Simulation summary

Q: What does r²SCAN give for Pb2CdSnSe2S2 (Pm) (-1.6% biaxial strain in the (100) plane)?
A: The longest distance from Pb to its first shell of neighbours is 3.136 Å and the strain normal to the (100) plane is 1.581 %.